Computed values

Task: estimate the DFT-HSE06 result for the Sc–Sc complex (ScZr–ScZr) in m-ZrO2 (charge -1, spin 1/2, about C1 symmetry, nucleus: Zr with 7 O at 2.05 to 2.24 Å, 2.24 Å from the atom with the most spin) (remark: this charge is never the stable one; the isotropic part is numerically unsure by about 3 MHz; the isotropic part lacks core polarization).
Answer: ⁹¹Zr hyperfine interaction tensor eigenvalue closest to zero 8.74 MHz, ⁹¹Zr hyperfine interaction tensor eigenvalue of second-largest magnitude 9.38 MHz and largest-magnitude principal value of the ⁹¹Zr hyperfine tensor 10.7 MHz